Within r²SCAN+rVV10, C14H17NO3 (P-1) is found to have an electron mass (at 14° from the normal to the bc plane) of 2.6 m_e and an electron mass (at 13° from b) of 7.8 m_e. Within r²SCAN+rVV10, C16H14Br2S2 (P1, #1) is found to have an electron mass (at 13° from the normal to the ac plane) of 1.1 m_e and an electron mass (at 12° from a) of 3.2 m_e. Within r²SCAN+rVV10, BeSe (P-3m1, #164) is found to have an electron mass (in the ab plane) of 0.33 m_e and an electron mass (along c) of 2.5 m_e. SrCu2GeS4 (Pmn21) was studied in r²SCAN, where its electron mass (along c) equals 0.23 m_e, its electron mass (along a) equals 0.25 m_e and its electron mass (along b) equals 0.27 m_e. BaAgPuS3 (Cmcm, #63) was studied in r²SCAN+rVV10, where its electron mass (along c) equals 2.9 m_e and its electron mass (along a) equals 5.8 m_e. La3BeSbS7 (P6_3, #173) was studied in r²SCAN, where its electron mass (in the ab plane) equals 2.7 m_e and its electron mass (along c) equals 1.8 m_e. Within r²SCAN+rVV10, Pb4TeSe3 (Cmmm) is found to have an electron mass (along b) of 0.15 m_e, an electron mass (along a) of 0.17 m_e and an electron mass (along c) of 0.18 m_e. K4SrCl6 (R-3c) was studied in r²SCAN+rVV10, where its electron mass (in the ab plane) equals 0.47 m_e and its electron mass (along c) equals 0.44 m_e. RbAgFe2Br8 (P-3, #147) was studied in r²SCAN+U+rVV10, where its electron mass (in the ab plane) equals 15 m_e and its electron mass (along c) equals 28 m_e. CuZn2SeO6 (C2/c) was studied in r²SCAN, where its electron mass (at 8° from [10−1]) equals 0.29 m_e, its electron mass (along b) equals 0.35 m_e and its electron mass (at 21° from the normal to the ab plane) equals 0.43 m_e. Sr2GaAlS5 (Cmc2_1, #36) was studied in r²SCAN, where its electron mass (along a) equals 0.19 m_e, its electron mass (along c) equals 0.98 m_e and its electron mass (along b) equals 2.7 m_e. Within r²SCAN+rVV10, YAgSe2 (P3m1, #156) is found to have an electron mass (in the ab plane) of 0.70 m_e and an electron mass (along c) of 1.8 m_e. Rb4Sc3PuTe8 (R-3m) was studied in r²SCAN+rVV10, where its electron mass (in the ab plane) equals 7.2 m_e. Fe7Ti3O15 (Cc, #9) was studied in r²SCAN+U, where its electron mass (along b) equals 6.7 m_e and its electron mass (along a) equals 13 m_e. Sr2ZnHfS5 (Cmc21) was studied in r²SCAN, where its electron mass (along a) equals 0.23 m_e, its electron mass (along c) equals 0.97 m_e and its electron mass (along b) equals 4.9 m_e. Within r²SCAN, K2Pu2O7 (C2/c) is found to have an electron mass (along c) of 1.6 m_e, an electron mass (normal to the bc plane) of 17 m_e and an electron mass (along b) of 29 m_e. Ba2SrTeO6 (R-3, #148) was studied in r²SCAN, where its electron mass (in the ab plane) equals 0.50 m_e and its electron mass (along c) equals 0.49 m_e. Na4Ac3PuS8 (R-3m, #166) was studied in r²SCAN+rVV10, where its electron mass (in the ab plane) equals 7.5 m_e. Within r²SCAN, stronadelphite (Sr5(PO4)3F) is found to have an electron mass (in the ab plane) of 0.50 m_e and an electron mass (along c) of 0.49 m_e. EuGa2As2O7 (R32) was studied in r²SCAN, where its electron mass (in the ab plane) equals 1.2 m_e and its electron mass (along c) equals 27 m_e. Within r²SCAN, Tb2ZrSe5 (Pnma, #62) is found to have an electron mass (along b) of 0.45 m_e, an electron mass (along c) of 1.0 m_e and an electron mass (along a) of 1.6 m_e. Within r²SCAN+rVV10, Cs2LiInBr6 (R-3m) is found to have an electron mass (in the ab plane) of 0.47 m_e and an electron mass (along c) of 6.8 m_e. Within r²SCAN, CaBeCl4 (I4_1/amd, #141) is found to have an electron mass (in the ab plane) of 2.1 m_e and an electron mass (along c) of 17 m_e. Within r²SCAN, Pr2Ti2O5S2 (I4/mmm, #139) is found to have an electron mass (in the ab plane) of 0.62 m_e. Within r²SCAN, CsAsO3 (P2_1/c, #14) is found to have an electron mass (along b) of 0.53 m_e, an electron mass (at 27° from [101]) of 0.59 m_e and an electron mass (at 12° from [10−1]) of 0.68 m_e. TlSnHF6 (P1, #1) was studied in r²SCAN, where its electron mass (at 16° from a) equals 0.79 m_e, its electron mass (at 16° from the normal to the ab plane) equals 0.85 m_e and its electron mass (at 5° from the normal to the ac plane) equals 0.95 m_e. Within r²SCAN+rVV10, NaLi2AsI6 (R3) is found to have an electron mass (in the ab plane) of 4.7 m_e and an electron mass (along c) of 2.2 m_e. Within r²SCAN+rVV10, Cs2Sr2BiSb (P4mm, #99) is found to have an electron mass (in the ab plane) of 0.21 m_e and an electron mass (along c) of 0.26 m_e. C8H14N2O9 (P21) was studied in r²SCAN+rVV10, where its electron mass (at 33° from the normal to the bc plane) equals 4.2 m_e, its electron mass (along b) equals 6.7 m_e and its electron mass (at 10° from [10−1]) equals 11 m_e. Cs2CuF5 (P4/mmm, #123) was studied in r²SCAN, where its electron mass (along c) equals 1.0 m_e. Within r²SCAN, YP5O14 (P1, #1) is found to have an electron mass (at 8° from [1−11]) of 0.55 m_e and an electron mass (across that direction) of 0.57 m_e. Cs2RuO4 (Pnma) was studied in r²SCAN, where its electron mass (along a) equals 12 m_e and its electron mass (along b) equals 34 m_e.